Mg₂GeO₄ (magnesium orthogermanate) (space group #74) / rigid-ion Morse (force field) / lowest optical phonon at the zone centre (negative if imaginary): 150.9 cm⁻¹
Hf3 O8 Zr1 (space group #115) / GGA-PBEsol / lowest optical phonon at the zone centre (negative if imaginary): 38.80 cm⁻¹ / mean electronic relative permittivity: 5.249 / long-wavelength refractive index (mean over directions): 2.291 / birefringence (extraordinary less ordinary index): -0.110
Ca1 N6 (space group #11) / PET-OMat-S (machine-learned potential) / lowest optical phonon at the zone centre (negative if imaginary): 61.63 cm⁻¹
YGaGe (space group P63/mmc) / PET-OMAD-S (machine-learned potential) / lowest optical phonon at the zone centre (negative if imaginary): -56.35 cm⁻¹
Al5 Rh2 Ta1 (space group #139) / HSE06 hybrid DFT / lowest optical phonon at the zone centre (negative if imaginary): 111.1 cm⁻¹
C₄H₄N₆S₅ (space group #14) / rVV10 / lowest optical phonon at the zone centre (negative if imaginary): 37.73 cm⁻¹
Ba1 Ca1 Co2 O8 (space group #5) / CHGNet 0.3.0 (machine-learned potential) / lowest optical phonon at the zone centre (negative if imaginary): -45.83 cm⁻¹
Ge2 Ir1 Ni2 Ti1 (space group #99) / HSE12s / lowest optical phonon at the zone centre (negative if imaginary): 20.97 cm⁻¹
Co1 Ge3 Pd3 Ti2 (space group #38) / SevenNet-l3i5 (machine-learned potential) / lowest optical phonon at the zone centre (negative if imaginary): 73.77 cm⁻¹
Ca2RuCoSn4 (space group Amm2) / MACE-MPA-0 (machine-learned potential) / lowest optical phonon at the zone centre (negative if imaginary): 66.38 cm⁻¹
Zn₂GeO₄ (zinc germanate) (space group #148), -2% axial strain in the [0001] direction / HSE06 hybrid DFT / lowest optical phonon at the zone centre (negative if imaginary): 68.17 cm⁻¹
Ge2 Nb3 Si1 V3 (space group #189) / SevenNet-0 (machine-learned potential) / lowest optical phonon at the zone centre (negative if imaginary): 106.5 cm⁻¹
P5 Sn4 (space group #12) / GGA-PBEsol / lowest optical phonon at the zone centre (negative if imaginary): 52.80 cm⁻¹
Au1 Ba1 Ce1 Te3 (space group #63) / SevenNet-0 (machine-learned potential) / lowest optical phonon at the zone centre (negative if imaginary): 17.38 cm⁻¹
Ni5GaP (space group P4/mmm) / GGA-PBEsol / lowest optical phonon at the zone centre (negative if imaginary): 146.2 cm⁻¹
Ca3 Pt4 Y1 (space group #139) / HSE06 hybrid DFT / lowest optical phonon at the zone centre (negative if imaginary): 45.97 cm⁻¹
CaCo3CuB (space group P6/mmm) / SevenNet-0 (machine-learned potential) / lowest optical phonon at the zone centre (negative if imaginary): 94.24 cm⁻¹
Ag1 Ba1 Co1 Na1 O8 V2 (space group #156) / PET-OMat-S (machine-learned potential) / lowest optical phonon at the zone centre (negative if imaginary): -109.4 cm⁻¹
C5 Nb4 Ti1 (space group #166) / PET-OMat-S (machine-learned potential) / lowest optical phonon at the zone centre (negative if imaginary): 99.32 cm⁻¹
Co3 Cu1 Ru3 (space group #160) / MACE-MPA-0 (machine-learned potential) / lowest optical phonon at the zone centre (negative if imaginary): 56.10 cm⁻¹
Ag3In5 (space group Pmmm) / PET-MAD-S 1.6 (machine-learned potential) / lowest optical phonon at the zone centre (negative if imaginary): 17.85 cm⁻¹
Al1 Fe2 Re1 (space group #216) / GGA-PBEsol / lowest optical phonon at the zone centre (negative if imaginary): 194.0 cm⁻¹
Ag1 Cr1 Pd2 (space group #123) / rVV10 / lowest optical phonon at the zone centre (negative if imaginary): 120.0 cm⁻¹
B2 La1 V2 (space group #139) / PET-OMat-S (machine-learned potential) / lowest optical phonon at the zone centre (negative if imaginary): 111.6 cm⁻¹
As3 Sb1 Se6 (space group #11) / PET-OMAD-S+D3(BJ) (machine-learned potential) / lowest optical phonon at the zone centre (negative if imaginary): 27.62 cm⁻¹
Ag1 La1 S1 Sr1 Te2 (space group #63) / PET-OMAD-S (machine-learned potential) / lowest optical phonon at the zone centre (negative if imaginary): 45.90 cm⁻¹
Co2 Ni3 Pt2 (space group #160) / MACE-MPA-0 (machine-learned potential) / lowest optical phonon at the zone centre (negative if imaginary): 45.35 cm⁻¹
Co1 Ni1 Sn2 (space group #11) / GGA-PBEsol / lowest optical phonon at the zone centre (negative if imaginary): 69.83 cm⁻¹
Co2 Cu3 Ni3 (space group #6) / EAM (force field) / lowest optical phonon at the zone centre (negative if imaginary): 128.8 cm⁻¹
Al1 Co4 U1 (space group #216) / GGA-PBEsol / lowest optical phonon at the zone centre (negative if imaginary): -90.63 cm⁻¹
Ag1 Cl6 Co1 Cs2 (space group #164) / DFT-LDA / lowest optical phonon at the zone centre (negative if imaginary): 44.10 cm⁻¹
Au1 Ba1 Pb1 Zn2 (space group #107) / HSE06 hybrid DFT / lowest optical phonon at the zone centre (negative if imaginary): 37.09 cm⁻¹